First-principles data

Formula; Symmetry; System; Method; E_f [eV]
Nb2 O13 Se4; Pc; neutral V_Nb defect, 2a site (0.35, 0.49, 0.89), Nb-rich conditions; r2SCAN meta-GGA; 13.6
Se1 Zr2; Pnnm; neutral V_Zr defect, 4g (0.3, 0.7, 0), zirconium-rich growth; r2SCAN meta-GGA; 1.4
Ba4 Bi1 In1 O8; Cmmm; neutral V_In defect, In-rich regime; r2SCAN meta-GGA; 7.7
Nb3Ir; Pm-3n; neutral Ir vacancy, Ir-rich; r2SCAN meta-GGA; 5.5
Cu3 Ni1; I4/mmm; neutral V_Cu defect, 4d position, fractional coordinates 0, 0.5, 0.25, Cu-rich chemical potential; r2SCAN meta-GGA; 1.4
Ca2 In1 N1; Cmcm; neutral V_In defect, In-rich regime; r2SCAN meta-GGA; 1.4
La4 O7 S3 Si2; I4₁/amd; neutral V_O defect, in the oxygen-rich limit, 8e position at fractional coordinates 0, 0.25, 0.14; r2SCAN meta-GGA; 5.9
Hf2ZrC3; P-3m1; neutral C vacancy, site 2d at 1/3 2/3 0.83, C-rich; r2SCAN meta-GGA; 1.2
HfB₁₂ (hafnium dodecaboride); Fm3̄m; neutral V_Hf defect, Hf-rich regime; r2SCAN meta-GGA; 4.4
LaPtGa; Pnma; neutral Pt vacancy, Pt-rich; r2SCAN meta-GGA; 2.9
SrAl2(PO4)2F2; P212121; neutral F vacancy, site 4a at 0.21 0.26 0.46, F-rich; r2SCAN meta-GGA; 7.0
Cr₂B (dichromium boride); I4/mcm; neutral V_Cr defect, Cr-rich regime; r2SCAN meta-GGA; 3.0
NaFe3(SO4)2(OH)6; C2; neutral Fe vacancy, site 4c at 0.25 0.73 1.0, Fe-rich; r2SCAN+U; 8.0
FeSi-type manganese monosilicide; -; neutral V_Mn defect, Mn-rich regime; r2SCAN meta-GGA; 1.8
Fe5SiB2; I4/mcm; neutral B vacancy, B-rich; r2SCAN meta-GGA; 1.2
Pt3 S8 Ta2; Pbam; neutral V_Ta defect, Ta-rich regime; r2SCAN meta-GGA; 7.5